DFT results

Task: estimate the PET-MAD-S 1.6 (machine-learned potential) result for MgSiPAs in R3m, No. 160 (+3% biaxial strain parallel to (0001), zero out-of-plane strain).
Answer: energy relative to the unstrained cell 15.04 meV/atom and mean in-plane stress, positive in tension 3.381 GPa

Q: What does GGA-PBEsol give for CeMo2CSi2 in P4/mmm, No. 123 (+0.5% (110) biaxial strain)?
A: The energy relative to the unstrained cell is 0.617 meV/atom and the mean in-plane stress, positive in tension is 1.474 GPa.

Task: estimate the rigid-ion Morse (force field) result for beta-Mg2SiO4 ([001] axis strained uniaxially by +1%).
Answer: energy relative to the unstrained cell 0.528 meV/atom and uniaxial stress, positive in tension 1.684 GPa

Task: estimate the GFN1-xTB (tight binding) result for Ga4AlAs4Sb in Imm2, No. 44 ([001] axis strained uniaxially by -2.4%).
Answer: energy relative to the unstrained cell 1.968 meV/atom and uniaxial stress, positive in tension -1.042 GPa

Task: estimate the LDA result for Hf3S4Se2 in P-3m1, No. 164 (+1% (0001) biaxial strain).
Answer: energy relative to the unstrained cell 1.563 meV/atom and mean in-plane stress, positive in tension 1.372 GPa

Q: What does MACE-MPA-0 (machine-learned potential) give for ordered Cd0.25Zn0.75Se in P-43m, No. 215 (+0.8% (001) biaxial strain)?
A: The energy relative to the unstrained cell is 0.540 meV/atom and the mean in-plane stress, positive in tension is 0.423 GPa.

Q: What does GGA-PBEsol give for 4H-Ge in P63/mmc (+1.5% biaxial strain in the (0001) plane)?
A: The energy relative to the unstrained cell is 3.681 meV/atom and the mean in-plane stress, positive in tension is 2.016 GPa.

Q: What does EAM (force field) give for FeCoPdNi in Pmmm, No. 47 (-3% (100) biaxial strain)?
A: The energy relative to the unstrained cell is 11.34 meV/atom and the mean in-plane stress, positive in tension is -5.345 GPa.

Task: estimate the PET-OMat-S (machine-learned potential) result for Ga2InN3 in R3 (+1.6% uniaxial strain along [0001], other dimensions held).
Answer: energy relative to the unstrained cell 2.997 meV/atom and uniaxial stress, positive in tension 4.563 GPa

Task: estimate the GGA-PBE result for a 2D sheet of Bi2Sb4Se3Te6 (under an in-plane biaxial strain of +2%).
Answer: energy relative to the unstrained cell 5.402 meV/atom and mean in-plane stress, positive in tension 1.434 N/m

Q: What does GGA-PBE give for Fe in I4/mmm, No. 139 (+2.4% [001] uniaxial strain, lateral dimensions fixed) (remark: doubtful)?
A: The energy relative to the unstrained cell is 4.495 meV/atom.

Q: What does GGA-PBEsol give for a sheet of CdZnF4 (+1.2% uniaxial strain along a shortest lattice vector)?
A: The energy relative to the unstrained cell is 0.453 meV/atom and the uniaxial stress, positive in tension is 0.494 N/m.

Q: What does MACE-MPA-0 (machine-learned potential) give for MgZn5O6 in R3 (+2% biaxial strain in the (0001) plane)?
A: The energy relative to the unstrained cell is 6.107 meV/atom and the mean in-plane stress, positive in tension is 3.832 GPa.

Task: estimate the GFN1-xTB (tight binding) result for Sn3Si7 in I-4m2 (+1.5% uniaxial strain along [001], other dimensions held).
Answer: energy relative to the unstrained cell 1.842 meV/atom and uniaxial stress, positive in tension 1.495 GPa

Q: What does PET-MAD-S 1.6 (machine-learned potential) give for MnNi2Ge2 in Cmcm, No. 63 (-3% biaxial strain parallel to (100), zero out-of-plane strain) (remark: doubtful)?
A: The energy relative to the unstrained cell is 23.04 meV/atom and the mean in-plane stress, positive in tension is -8.855 GPa.

Q: What does MACE-MPA-0+D3(BJ) (machine-learned potential) give for M-YNbO4 (-2.4% [100] uniaxial strain, lateral dimensions fixed)?
A: The energy relative to the unstrained cell is 5.781 meV/atom and the uniaxial stress, positive in tension is -6.366 GPa.